Within r²SCAN+rVV10, an R-type WS2 homobilayer midway between the AbA BcB and AbA CaC registries (under 4 GPa of vertical compressive stress, atomic planes lettered upward, capitals mark anions) (remark: not checked against measurements) is found to have a generalized stacking fault energy (enthalpy) relative to AbA BcB of 34.74 meV per unit cell and a spacing of the atomic planes bounding the van der Waals gap of 2.892 angstrom.
ZrO2:Sn (Pca2₁, Sn on 6.25% of cation sites) (zero stress, single Zr30Sn2O64 SQS cell, homogeneous polarization switching with polar and spacer layers interchanged) was studied in DFT-r2SCAN (remark: not checked against measurements), where its energy difference between the reversed and initial states at fixed dopant positions equals 0.0 meV per formula unit and its P_s along c (ΔP/2) equals 48.5 μC cm⁻².
Interstitial Na in α-AlF3 (space group R-3c) (in the growth that favours it most, with chemical potentials relative to the elements of -1.04 eV for Na) was studied in r²SCAN with HSE06 band edges (remark: a lower state may be missing; not checked against measurements), where its defect formation energy at the valence band maximum (q = +1) equals -6.37 eV and its E_form (E_F at midgap) equals -1.11 eV.
Within DFT-HSE06, a Si atom (bonded to 4 O at 1.59 to 1.84 Å; 0.0 Å from the defect's centre; 3.3 Å into the amorphous SiO2 from the interface) at a Si dangling bond (backed by three O) (charge +1; 3.2 Å into the amorphous SiO2 from the interface) in a stack of atomistic model 2 of SiO2 on the (110) surface of silicon (remark: one small model of the interface) is found to have a q_Si (IAO, ground state) of 1.83 e.
the reaction In(NH2)3(g) + e⁻ → In(NH2)2(g) + NH2⁻(g) was studied in PBE0-D3(BJ)//ωB97X-D3(BJ) (remark: not checked against measurements), where its 0 K thermochemical limit for the reaction equals 2.35 eV.
an orthorhombic (Pca2_1) ZrO2(001) ferroelectric capacitor with Zr-terminated ZrN(111) electrodes at zero bias (monodomain film of 8 cation layers, rocksalt ZrN electrodes strained to the film lattice, sharp interfaces, P relative to cubic fluorite) was studied in PBEsol with a finer k-mesh on r²SCAN+rVV10 geometries (remark: the same calculation in HSE06 missed its lab check; the electrode is strained by up to 6.2%; a band edge is near the Fermi level in r2SCAN+rVV10, so carriers may spill into the film), where its n-type SBH (polarization away from the interface) equals 0.55 eV, its n-type SBH (polarization into the interface) equals 0.29 eV, its p-type SBH (polarization away from the interface) equals 3.30 eV and its E_F − E_V at the interface that the polarisation points towards equals 3.56 eV.
the gas-phase reaction OCHNCO → NCHO + CO was studied in a collision-limit estimate on ωB97M(2)//PBE0-D3(BJ) with Lindemann falloff (remark: not checked against measurements; the products need a change of spin), where its log10 of the upper-bound rate coefficient in s⁻¹ (300 °C, 100 Pa N2 buffer gas) equals -16.4.
Within r²SCAN+rVV10, one H2 molecule in Si40O40N18C10H14 model of amorphous SiOCN with 11 at.% hydrogen (remark: not checked against measurements; the glass is a bond-switching model; in some cells the top is approximate, as no saddle converged, or one of the path's saddles is unconfirmed, so the barrier may be too low) is found to have a median permeation barrier over 5 cells (highest point on the lowest-barrier path through the glass, relative to the free gas) of 0.23 eV, a zero-point-corrected permeation barrier (maximum along the most favorable pathway through the glass, referenced to the isolated gas-phase species, median of 5 simulation cells) of 0.36 eV, an overall diffusion barrier along the optimal minimum-energy path (MEP) through the glass, referenced to the lowest-energy site (5-cell median) of 0.37 eV and a diffusion barrier height ΔE‡ + ΔZPE (highest point of the easiest path through the glass minus the lowest site, median of 5 cells) of 0.45 eV.
Within HSE06 on r²SCAN+rVV10 geometries, wurtzite GaN containing 33.3 at.% lutetium relative to total cations ((0001)-oriented film at -2% biaxial strain, single Ga32Lu16N48 special quasirandom structure) (remark: this method missed its lab check) is found to have a calculated energy band gap (counting any defect levels) of 3.39 eV.
Within transition-state theory on r²SCAN+rVV10 (no better than guessing on published processes), the initial uptake of HfCl4 after the inhibitor pyridine (100 Pa; a layer with a one-molecule gap in each cell wherever it stays) on bare Cu(111) surface against a hydroxylated ZrO2(-111) surface of the monoclinic phase, with 4.5 bridging OH per nm² (precursor pressure at the surface 10 Pa) (remark: this method missed its lab check on sticking probabilities; first steps on ideal surfaces, not a film's selectivity; the limits are for a further step that takes 1 s or no time; this approach missed its lab check on selectivity; uptake on Cu(111) is rough; uptake on ZrO2 may be too high) is found to have a lower limit of log10 of the uptake-rate ratio Cu(111)/ZrO2 at 150 °C of -7.9, a lower limit of log10 of the uptake-rate ratio Cu(111)/ZrO2 at 250 °C of -9.4, a lower limit of log10 of the uptake-rate ratio Cu(111)/ZrO2 at 350 °C of -7.2, an upper limit of the log10 uptake-rate ratio Cu(111)/ZrO2 at 150 °C of 0.0, an upper limit of the log10 uptake-rate ratio Cu(111)/ZrO2 at 250 °C of 0.0 and an upper limit of the log10 uptake-rate ratio Cu(111)/ZrO2 at 350 °C of 0.0.
the Br-loss channel forming InF⁻ in DEA to gaseous InFBr was studied in CCSD(T)//ωB97X-D3(BJ) (remark: not checked against measurements), where its 0 K thermochemical limit for the reaction equals 0.97 eV.
Within optB88-vdW//rev-vdW-DF2, the reaction CH3OH* → CH3O* + H* on Mo(110) precovered with 1.7 PhEt per nm² (1.75 nm² cell, PhEt: ethylbenzene) (remark: not checked against measurements; the search may have missed a lower arrangement of the layer) is found to have an energy of reaction with all species adsorbed separately of -1.60 eV.
Hf0.5Zr0.5O2 (polar orthorhombic, Pca2_1) co-doped with Y on 12.5% and Ge on 6.25% of cation sites, with charge-compensating vacancies on 3.12% of the O sublattice (σ = 0, single SQS configuration, Hf13Zr13Y4Ge2O62) was studied in DFT-PBEsol (remark: not checked against measurements), where its cell parameter a equals 5.236 angstrom, its unit-cell parameter b equals 5.078 angstrom and its c-axis lattice parameter equals 5.102 angstrom.
Within transition-state theory on r²SCAN+rVV10, SiCl4 adsorbed on amorphous Al2O3 with 7.2 OH per nm² (1.11 nm² cell, gas at 10 Pa) (remark: not checked against measurements; includes a surface proton's move; one patch of a glass that a learned potential made; the slab has a lower form) is found to have a log10(equilibrium coverage) of the molecularly adsorbed species at 250 °C, as a fraction of sites and with reactions neglected of -5.3.
A surface Ru atom (bonded to 6 Al and 4 Ru, and to C and Ga of the adsorbate; 0.2 Å above the adsorbate-free surface's top heavy atom; one of 2 alike) beside intact adsorbed GaMe3 on pristine RuAl(110) (coverage 1.00 × 10¹⁴ cm⁻²) was studied in RPBE ΔSCF on r²SCAN+rVV10 geometries (remark: its lab check passed, but had no case like this; at best metastable, as a reacted form is lower), where its ΔBE(Ru 3d5/2) vs. the substrate peak equals 0.11 eV.
Within DFT-HSE06, a niobium-for-aluminum substitution in wurtzite aluminium nitride (chemical potentials referenced to the elemental phases) (remark: a hybrid suits this metal reservoir poorly; not checked against measurements) is found to have a defect formation energy at the valence band maximum (q = -2) of 14.52 eV.